Simulation summary

Ca2GeI6 (R-3, no. 148)
functional: r2SCAN with spin-orbit coupling
spin splitting at the valence edge in r2SCAN: 0.000 meV
Rashba coefficient of the valence edge in r2SCAN: 0.00 eV Å
spin splitting at the conduction edge in r2SCAN: 0.000 meV
Rashba coefficient of the conduction edge in r2SCAN: 0.00 eV Å
valley splitting of the valence edge in r2SCAN: 0.000 meV

MgPo (P63mc, no. 186)
functional: r2SCAN with spin-orbit coupling
spin splitting at the valence edge in r2SCAN: 3 meV
Rashba coefficient of the valence edge in r2SCAN: 0.20 eV Å
share of the valence edge's spins on one axis in r2SCAN: 50 %
overall share of the valence edge's spins on one axis in r2SCAN: 50 %
spin splitting at the conduction edge in r2SCAN: 0.000 meV

AgBiHgI6 (C2)
functional: r2SCAN with spin-orbit coupling
spin splitting at the valence edge in r2SCAN: 6 meV
Rashba coefficient of the valence edge in r2SCAN: 0.12 eV Å
share of the valence edge's spins on one axis in r2SCAN: 76 %
overall share of the valence edge's spins on one axis in r2SCAN: 70 %
spin splitting at the conduction edge in r2SCAN: 279 meV

Pb3TiO6 (P4bm, no. 100)
functional: r2SCAN with spin-orbit coupling
spin splitting at the valence edge in r2SCAN: 6 meV
spin splitting at the conduction edge in r2SCAN: 0.000 meV
Rashba coefficient of the conduction edge in r2SCAN: 0.00 eV Å
valley splitting of the valence edge in r2SCAN: 0.000 meV